Calculated properties

Crystal & Space group & Case & Functional & Remark & Electron affinity χ [eV] \\
\hline
HfTi2SiO8 & Cmm2 & (100) surface, 9.6 Å film & r2SCAN+D3(BJ) & - & 6.02 \\
tetragonal gadolinium ditelluride(1 0 0) & P4/nmm, No. 129 & 8.8 Å slab & hybrid DFT (HSE06) & - & 4.51 \\
zircon-type holmium orthovanadate(1 0 0) & - & 7.1 Å slab & TASK & - & 4.68 \\
double perovskite La$_{2}$NiTiO$_{6}$(0 1 0) & - & 8.3 Å slab & r2SCAN+rVV10 & - & 3.60 \\
PbSnSe2 & - & neutral Pb-on-Se antisite (next to 3 Pb) in a sheet, 36-atom cell & hybrid DFT (HSE06) & doubtful & 5.20 \\
orthorhombic KCNS(0 1 0) & - & 16.4 Å slab & DFT (r2SCAN) & - & 1.58 \\
MgAs2 & - & (001) film, about 8 Å thick, with Sb for the outermost As & optB88-vdW & - & 3.47 \\
RhAsTe & - & (001)-oriented slab, thickness ≈ 12 Å, Bi substituted for the outermost As & hybrid DFT (HSE06) & - & 4.28 \\
GaAlPAs & P3m1 & (11-20) surface, 7.8 Å film & MS2 & - & 3.86 \\
trigonal KMgSbCl$_{6}$(11$\bar{2}$0) & P312, No. 149 & 13.4 Å slab & DFT (r2SCAN) & - & 3.39 \\
SrSnTeO6 & P312 & (11-20) surface, 8.0 Å film & hybrid DFT (HSE06) & - & 4.45 \\
TlNi3O6 & C2/m & (010) surface, 12.7 Å film & r2SCAN+rVV10 & - & 5.54 \\
monoclinic VSi$_{2}$O$_{6}$(0 0 1) & C2/c, No. 15 & 5.0 Å slab & DFT (r2SCAN) & - & 5.04 \\
monoclinic YbH$_{2}$O$_{2}$Cl(0 1 0) & P2$_{1}$/m, No. 11 & 3.5 Å slab & SOGGA & 4f levels left out & 2.00 \\
trigonal MgCuAs(11$\bar{2}$0) & P3m1, No. 156 & 6.2 Å slab & hybrid DFT (HSE06) & - & 4.38 \\
tetragonal SrBe$_{2}$P$_{2}$(1 0 1) & I4/mmm, No. 139 & 10.5 Å slab & DFT (PBEsol) & - & 4.12 \\
monoclinic YFeF$_{6}$(1 0 0) & C2/m, No. 12 & 10.5 Å slab & DFT (LDA) & - & 7.98 \\
Hf$_{2}$TiSe$_{6}$ & - & neutral antisite Hf on the Ti sublattice (HfTi) in a sheet, periodic cell with 36 atoms & DFT (PBEsol) & - & 5.32 \\
Mn$_{2}$CoO$_{6}$ & - & neutral antisite Co on the Mn sublattice (CoMn) in a sheet, periodic cell with 27 atoms & HISS & not the ground state & 6.53 \\
InGaNSb & Pmn21 & (100) surface, 9.6 Å film & DFT (LDA) & - & 4.57 \\
orthorhombic ordered Sn$_{0.25}$Ge$_{0.75}$(1 1 0) & Imm2, No. 44 & H-capped slab of thickness 11.9 Å & DFT (PBEsol) & - & 3.92 \\
InSb3S2Te4 & P1 & sheet, 1 layer & rVV10 & - & 5.01 \\
Rb2MnHgCl6 & Fm-3m & (100) surface, 14.4 Å film & hybrid DFT (HSE06) & not the ground state & 4.96 \\
monoclinic Ta$_{2}$SnO$_{6}$(1 1 0) & C2/m, No. 12 & 14.1 Å slab & DFT (LDA) & - & 3.32 \\
CdZnS2 & Pmc21 & (010) surface, 6.9 Å film & DFT (r2SCAN) & - & 3.69 \\
triclinic H$_{3}$CdSI$_{3}$ & P1, No. 1 & isolated sheet, 2-layer-thick film & r2SCAN+D3(BJ) & doubtful & 2.90 \\
SSb$_2$SeTe & #12 & 2D form, 3 monolayers & HISS & - & 4.66 \\
monoclinic TiGeTe$_{6}$ & C2/m, No. 12 & isolated sheet, 1 monolayer & r2SCAN+D3(BJ) & - & 4.35 \\
AgPbSeF & P4/nmm & (101) surface, 11.2 Å film & hybrid DFT (HSE06) & - & 3.73 \\
RbHgF2Br & P21/m & (110) surface, 15.6 Å film & hybrid DFT (HSE06) & - & 3.80 \\
Mg2AgInS4 & Cm & (010) surface, 4.1 Å film & DFT (PBEsol) & - & 3.91 \\
orthorhombic potassium peroxide(1 1 0) & Cmce, No. 64 & 4.8 Å slab & DFT (PBEsol) & - & 0.88 \\